First-principles data

Formula & Symmetry & Case & Method & Result \\
\hline
wurtzite AlN & P63mc & interstitial H next to interstitial N, charge +1, spin 1/2, about C1 symmetry, nucleus: Al with 4 N at 1.83 to 1.90 Å, 2.66 Å from the atom with the most spin & HSE06 hybrid DFT & e²qQ/h of ²⁷Al 13.0 MHz; η$_{EFG}$ 0.38; integrated spin magnetization in the atom's Voronoi volume 0.018 electrons; N$_s$↑ − N$_s$↓ in the atom's PAW sphere 0.005 electrons; p-projected spin magnetization within the atom's PAW sphere 0.011 electrons; d-projected spin magnetization within the atom's PAW sphere 0.006 electrons \\
α-Al2O3 & R-3c & La on Al's site, charge +1, spin 1/2, about C1 symmetry, nucleus: Al with 6 O at 1.78 to 2.22 Å, 2.22 Å from the atom with the most spin & r2SCAN on HSE06 geometries & e²qQ/h of ²⁷Al -7.80 MHz; integrated spin magnetization in the atom's Voronoi volume -0.004 electrons \\